DFT results

With PBEsol, we obtain for Ti2SiN (space group R-3m) a computed band gap of 0.00 eV.